Calculated properties

monoclinic HfO2 (space group P21/c), Re on Hf's site, net spin 3 μB at charge 0 and 2 μB at charge -1; DD-r2SCAN (remark: such values missed their lab check); relaxation energy in charge state 0, from the equilibrium geometry of charge state -1: 0.89 eV; S_HR in charge state 0, from the geometry of charge state -1: 16; effective phonon energy ħΩ in charge state 0, along the 0/-1 configuration coordinate: 48 meV; relaxation energy in charge state -1, from the equilibrium geometry of charge state 0: 0.85 eV; S_HR in charge state -1, from the geometry of charge state 0: 16; effective phonon energy ħΩ in charge state -1, along the 0/-1 configuration coordinate: 45 meV